DFT results

The (001) surface of MgGa2SiAs4 (I-42m) was studied in DFT-r2SCAN, where its E_surf equals 0.9 J m⁻².

The (011) surface of V₃Nb₂Si₄ (P2₁/c) was studied in DFT-r2SCAN, where its E_surf equals 2.3 J m⁻².